compound & method & remark & relative stability of substitutional Re (energy above the lowest-energy Re state there) [eV] & energy of the Re–vacancy pair on the Ir lattice sites above the Re ground-state configuration there [eV] \\
\hline
Re diffusion along the Σ11 (113)[1-10] symmetric tilt grain boundary in fcc Ir & GGA-PBEsol & the same calculation in r2SCAN missed its lab check & 0.00 & 1.68 \\